DFT results

r2SCAN predicts that the (011) surface of Zn3(AsO4)2 (P21/c) has an ionization energy of 7.82 eV.

r2SCAN gives the (100) surface of NdMoBO6 (P21/c) (remark: 4f levels left out) an ionization energy of 8.93 eV.

r2SCAN predicts that a (121) slab of AgLa4O7 (P-1) has an ionization energy of 4.79 eV.

r2SCAN predicts that a (100) slab of Be2S3Zn (Fdd2) has an ionization energy of 6.63 eV.